Computed values

DFT-HSE06 run on a Si vacancy with added 4 H near the interface of SiO2 on Si0.75Ge0.25(001) strained to Si, 3.5 Å into the Si0.75Ge0.25 from interface 1 (remark: one site in one model; a nearby site is lower; a lower state of another sort isn't counted; includes a wider rearrangement of the stack; not checked against measurements) finished: EB (positive = exothermic binding) from 4 atomic H, same charge 0 on both sides of the reaction = 11.93 eV, Eb relative to 4 isolated H atoms (Eb > 0 if bound), EF at the valence band maximum of Si0.75Ge0.25 = 11.93 eV, E_bind (positive = bound) referenced to 4 H atoms in vacuum, EF = (E_VBM + E_CBM)/2 of Si0.75Ge0.25 = 11.90 eV
DFT-r2SCAN run on vacant Si site holding 4 added H near the interface between amorphous SiO2 and the amorphous InGaZnO4 beneath it, within non-crystalline SiO2, 1.8 Å from interface no. 1 (remark: one site in one model; includes a wider rearrangement of the stack; not checked against measurements) finished: EB (positive = exothermic binding) from 4 atomic H, same charge +2 on both sides of the reaction = 16.76 eV, EB (positive = exothermic binding) from 4 atomic H, same charge +1 on both sides of the reaction = 17.19 eV, EB (positive = exothermic binding) from 4 atomic H, same charge 0 on both sides of the reaction = 17.77 eV, binding energy against dissociation into 4 free H atoms (positive = bound), at EF = EV of amorphous InGaZnO4 = 17.18 eV, Eb relative to 4 free H atoms (positive if bound), EF at midgap of a-InGaZnO4 = 17.77 eV